Compound & Space group & Theory & Cohesive energy of the solid [eV atom⁻¹] & measured \\
\hline
SrO (strontium oxide) & P6$_3$/mmc & AFQMC & 5.107 & SrO (cubic, Fm-3m): cohesive energy 5.2008 eV per atom (0 K) \\
CuGaS$_2$ (copper gallium sulfide) & R$\bar{3}$m & AFQMC & 3.699 & - \\